Calculated properties

crystal & space group & functional & remark & ΔH$_{mix}$ relative to YScGa$_2$N$_4$ (R$\bar{3}$m) and YAlGa$_2$N$_4$ (R$\bar{3}$m) [meV atom⁻¹] \\
\hline
Ga$_4$AlScY$_2$N$_8$ & C2/m & DFT (r2SCAN) & doubtful: it includes the strain energy of another functional's geometry & -2.170 \\